{"formula": "B4CO4", "sg": "I-4", "xc": "PET-OMAD-S (machine-learned potential)", "lowest optical phonon at the zone centre (negative if imaginary) [cm⁻¹]": 463.0, "mean lattice thermal conductivity at 300 K [W/(m K)]": 129.0, "lattice thermal conductivity across the c axis at 300 K [W/(m K)]": 134.9, "lattice thermal conductivity along the c axis at 300 K [W/(m K)]": 117.2, "mean lattice thermal conductivity at 300 K with a single isotope of each element [W/(m K)]": 136.6}
{"formula": "hexagonal GaTe", "sg": "P63/mmc", "xc": "HSE06+D3", "lowest optical phonon at the zone centre (negative if imaginary) [cm⁻¹]": 12.36}
{"formula": "K3H2F", "sg": "P-3m1", "xc": "r2SCAN meta-GGA", "lowest optical phonon at the zone centre (negative if imaginary) [cm⁻¹]": 75.43, "mean electronic relative permittivity": 2.353, "long-wavelength refractive index (mean over directions)": 1.534, "birefringence (extraordinary less ordinary index)": -0.012}
{"formula": "MgGeN2", "sg": "Cm", "xc": "DFT (PBEsol)", "lowest optical phonon at the zone centre (negative if imaginary) [cm⁻¹]": 139.0, "mean electronic relative permittivity": 5.364, "long-wavelength refractive index (mean over directions)": 2.316}
{"formula": "AgHg2AlSe4", "sg": "I-42m", "xc": "SevenNet-l3i5 (machine-learned potential)", "lowest optical phonon at the zone centre (negative if imaginary) [cm⁻¹]": 23.42}
{"formula": "Co2MnSb", "sg": "Fm-3m", "case": "on the lattice of Co2MnGa", "xc": "r2SCAN meta-GGA", "lowest optical phonon at the zone centre (negative if imaginary) [cm⁻¹]": 264.7}
{"formula": "Pd4Au", "sg": "Immm", "case": "+1% biaxial strain in the (010) plane", "xc": "r2SCAN meta-GGA", "lowest optical phonon at the zone centre (negative if imaginary) [cm⁻¹]": 63.57}
{"formula": "CdSiBr6", "sg": "R-3", "xc": "r2SCAN meta-GGA", "lowest optical phonon at the zone centre (negative if imaginary) [cm⁻¹]": 47.95, "mean electronic relative permittivity": 4.753, "long-wavelength refractive index (mean over directions)": 2.180}